DFT results

Q: What does AM05 give for trigonal Cu2Pt3 in P-3m1, No. 164?
A: The cell volume per atom is 14.6 A^3/atom.

Task: estimate the GGA-PBEsol result for orthorhombic La2B3C in Imm2, No. 44.
Answer: DOS near EF (about ±0.2 eV) 0.378 states/eV per atom, isotropic shear modulus μ (Hill approximation) 125.9 GPa, Hill-averaged Young's modulus 295.8 GPa, Poisson's ratio νH in the Hill approximation 0.174, longitudinal sound velocity vl (polycrystalline) 6.672 km/s and polycrystalline shear wave velocity 4.190 km/s

Q: What does HSE06 hybrid DFT give for triclinic ordered Mg0.5Hg0.5SnAs1.5P0.5 in P1, No. 1?
A: The calculated smallest valence-to-conduction band gap at the same k-point is 0.627 eV.

Task: estimate the HISS+SOC result for TaNbAs4 in Cm (+3% uniaxial strain along [001], other dimensions held) (remark: doubtful: the gap is so narrow that the bands may be crossed or inverted).
Answer: calculated smallest valence-to-conduction band gap at the same k-point 0.314 eV

Q: What does r2SCAN meta-GGA give for trigonal Al3As2Sb in P3m1, No. 156 (biaxial ε∥ = +2%, (0001) plane)?
A: The frequency of the lowest Γ-point optical mode (negative values denote imaginary frequencies) is 58.36 cm⁻¹, the mean κ_lat (T = 300 K) is 41.38 W m-1 K-1, the phonon thermal conductivity κph in the plane normal to c at 300 K is 46.50 W m-1 K-1, the lattice contribution to the c-axis thermal conductivity at 300 K is 31.16 W m-1 K-1 and the isotopically pure lattice thermal conductivity κ_pure at 300 K, averaged over x, y and z is 42.14 W m-1 K-1.

Task: estimate the SevenNet-0 (machine-learned potential) result for tetragonal Pt3Ni2Au in P4/mmm, No. 123 (under 7.5 GPa).
Answer: cell volume per atom 14.2 A^3/atom

Q: What does PET-MAD-S 1.6 (machine-learned potential) give for triclinic ZnTlAlSe3Te in P1, No. 1 (biaxial ε∥ = -0.5%, (001) plane) (remark: without LO-TO splitting)?
A: The highest Γ-point phonon frequency is 347 cm⁻¹.

Task: estimate the PET-OMAD-S (machine-learned potential) result for Be6ZnS2Se5 in R3m.
Answer: frequency of the lowest Γ-point optical mode (negative values denote imaginary frequencies) 43.68 cm⁻¹

Task: estimate the r2SCAN meta-GGA result for D022 MoNi3 in I4/mmm.
Answer: lattice constant a 3.544 Å, c lattice constant 7.362 Å, volumetric mass density 9.773 g/cm3, average nearest-neighbor distance ⟨dNN⟩ 2.506 Å and minimum pair distance r_min around Mo sites 2.506 Å

Q: What does PET-OMat-S (machine-learned potential) give for trigonal SrNi2Sb2 in P-3m1, No. 164?
A: The isotropic shear modulus μ (Hill approximation) is 18.08 GPa, the Hill-averaged Young's modulus is 49.46 GPa, the C11 is 113.7 GPa, the C12 is 64.28 GPa, the C13 is 31.35 GPa and the C33 is 91.34 GPa.

Q: What does GGA-PBEsol give for rhombohedral CaNi4O8 in R-3m, No. 166 (ε_[0001] = -1%, uniaxial)?
A: The frequency of the lowest Γ-point optical mode (negative values denote imaginary frequencies) is 140.4 cm⁻¹.

Task: estimate the r2SCAN meta-GGA result for hexagonal CoMoN2 in P63mc, No. 186.
Answer: lattice constant a 2.888 Å, c lattice constant 11.39 Å, volumetric mass density 7.383 g/cm3 and average nearest-neighbor distance ⟨dNN⟩ 1.976 Å